gaseous AlCl (name: aluminium monochloride) was studied in B2GP-PLYP-D3(BJ)//ωB97X-D3(BJ) (remark: not checked against measurements; more diffuse functions might bind the anion more), where its adiabatic electron affinity equals 0.09 eV and its vertical photodetachment energy of the anion equals 0.17 eV.
gaseous NsBu2 (name: di-sec-butylaminyl radical) was studied in ωB97M-V//ωB97X-D3(BJ), where its adiabatic electron affinity equals 0.82 eV.
Within ωB97M-V//ωB97X-D3(BJ), gaseous SiHEt2 (name: diethylhydridosilicon) is found to have an adiabatic electron affinity of 1.11 eV.
Within ωB97M-V//ωB97X-D3(BJ), gaseous GaH(NiPr2) (name: (diisopropylamido)hydridogallium) (remark: not checked against measurements) is found to have an adiabatic electron affinity of 1.41 eV.
Within B2GP-PLYP-D3(BJ)//ωB97X-D3(BJ), gaseous AlMe2(NiPr2) (name: (diisopropylamido)dimethylaluminium) (remark: not checked against measurements; the ion is at best metastable) is found to have an adiabatic electron affinity of -0.28 eV and a vertical photodetachment energy of the anion of 0.42 eV.
Within B2GP-PLYP-D3(BJ)//ωB97X-D3(BJ), gaseous SiF(NH2) (name: amidofluorosilicon) (remark: not checked against measurements; the ion is at best metastable) is found to have an adiabatic electron affinity of -0.34 eV and a vertical photodetachment energy of the anion of 0.46 eV.
gaseous AlMe(OH2) (name: aqua(methyl)aluminium) was studied in PBE0-D3(BJ)//ωB97X-D3(BJ) (remark: not checked against measurements; more diffuse functions might bind the anion more; the ion is at best metastable; a dipole-bound anion wouldn't show in this basis), where its EA_ad (anion is a loosely bound fragment complex) equals 0.16 eV.
Within ωB97M-V//ωB97X-D3(BJ), gaseous CH3Si(CH)(CH3)2 (remark: not checked against measurements) is found to have an adiabatic electron affinity of 0.88 eV.
gaseous AlMe2(NMe2) (name: (dimethylamido)dimethylaluminium) was studied in ωB97M-V//ωB97X-D3(BJ) (remark: not checked against measurements; the ion is at best metastable), where its adiabatic electron affinity equals -0.32 eV and its vertical photodetachment energy of the anion equals 0.34 eV.
gaseous Si(OEt)2 (name: diethoxosilicon) was studied in ωB97M-V//ωB97X-D3(BJ) (remark: not checked against measurements; more diffuse functions might bind the anion more; the ion is at best metastable), where its adiabatic electron affinity equals -0.31 eV and its vertical photodetachment energy of the anion equals 0.00 eV.
gaseous TiF3(NMe3) (name: trifluoro(trimethylamine)titanium) was studied in ωB97M-V//ωB97X-D3(BJ) (remark: not checked against measurements; the ion is at best metastable; a ground state's spin is unsure; spin-contaminated), where its adiabatic electron affinity equals -0.03 eV.
gaseous InH3(NMe3) (name: trihydrido(trimethylamine)indium) was studied in PBE0-D3(BJ)//ωB97X-D3(BJ) (remark: not checked against measurements; the ion is at best metastable; a dipole-bound anion wouldn't show in this basis), where its EA_ad (anion is a loosely bound fragment complex) equals -0.14 eV.